Simulation summary

Calculations on a surface Zr atom (bonded to 6 O, and to O of the adsorbate; 1.1 Å below the adsorbate-free surface's top heavy atom) beside the adsorbed product of the step O-HfCl3* + H2O → O-HfCl2(OH)* + HCl (earlier: HfCl4 binds at O-H and loses Cl as HCl) on hydroxylated (001) surface of monoclinic ZrO2 with 7.5 bridging OH groups per nm² (at a coverage of 0.93/nm²) with PBEsol ΔSCF on r²SCAN+rVV10 geometries (remark: its lab check passed, but had no case like this; the product may have lower forms; less sure for a transition metal in a compound) yield a Zr 3d5/2 relative binding energy (substrate line set to zero) of 0.21 eV.